DFT results

At the DD-PBE0 on HSE06 geometries level, Fe at the Y position in bixbyite yttrium(III) oxide (charge 0, spin 5/2, on the Y site with 6 O at a mean 2.28 Å, about S6 symmetry, nucleus: Y with 6 O at 2.25 to 2.32 Å, 3.44 Å from the atom with the most spin, mean of 6 alike) (remark: hardly checked against measurements for such a metal; the isotropic part lacks core polarization) shows an isotropic hyperfine constant a of yttrium-89 of -0.57 MHz and an anisotropic ⁸⁹Y hyperfine parameter b (A∥ = a + 2b) of -0.12 MHz.